Computed values

gaseous RuOI2⁺, cation of: diiodooxoruthenium
functional: ωB97M-V//ωB97X-D3(BJ)
ground-state spin multiplicity: 2

gaseous MoCl2(OEt), name: dichloro(ethoxo)molybdenum
functional: ωB97M-V//ωB97X-D3(BJ)
ground-state spin multiplicity: 4

gaseous Mo(CO)2(NO)⁻, anion of: dicarbonyl(nitrosyl)molybdenum
functional: ωB97M-V//ωB97X-D3(BJ)
ground-state spin multiplicity: 1

gaseous Mo(CO)4(PF3)⁺, cation of: tetracarbonyl(trifluorophosphine)molybdenum
functional: ωB97M-V//ωB97X-D3(BJ)
ground-state spin multiplicity: 2

gaseous MoCl3Br⁺, cation of: bromotrichloromolybdenum
functional: ωB97M-V//ωB97X-D3(BJ)
ground-state spin multiplicity: 2

gaseous Ir(SiH3)(CO)2, name: dicarbonyl(silyl)iridium
functional: ωB97M-V//ωB97X-D3(BJ)
ground-state spin multiplicity: 1

gaseous V(SiH3)3, name: tris(silyl)vanadium
functional: ωB97M-V//ωB97X-D3(BJ)
ground-state spin multiplicity: 3

gaseous Fe(CO)3(NCMe), name: (acetonitrile)tricarbonyliron
functional: ωB97M-V//ωB97X-D3(BJ)
ground-state spin multiplicity: 3

gaseous MnMe(CO)3⁻, anion of: tricarbonyl(methyl)manganese
functional: ωB97M-V//ωB97X-D3(BJ)
ground-state spin multiplicity: 2

gaseous Bi(vinyl), name: vinylbismuth
functional: ωB97M-V//ωB97X-D3(BJ)
ground-state spin multiplicity: 3

gaseous WHCl4⁻, anion of: tetrachlorohydridotungsten
functional: ωB97M-V//ωB97X-D3(BJ)
ground-state spin multiplicity: 3

gaseous Rh(acac)(C2H4)⁺, cation of: (acetylacetonato)(ethylene)rhodium
functional: ωB97M-V//ωB97X-D3(BJ)
ground-state spin multiplicity: 2